Compound, Space group, System, Method, Average transverse strain [%]
chalcopyrite BeSiN₂, I4̄2d, -1.2% [001] uniaxial strain, PBE, 0.370
Pb₄Sb₂S₅Te₂, R3̄m, -2.4% [11̄00] uniaxial strain, r2SCAN+rVV10, 0.785